{"compound": "the reaction HCHO* → CH2* + O* on Ru(0001) precovered with 2.9 tmm per nm²", "system": "1.02 nm² cell, tmm: trimethylenemethane", "method": "rev-vdW-DF2", "remark": "this method missed its lab check on clean surfaces' barriers", "activation barrier from the adsorbed reactant [eV]": 1.09, "reverse activation barrier from the separately adsorbed products [eV]": 2.00, "energy of the transition state less that on the clean surface, both relative to the gas [eV]": 0.56}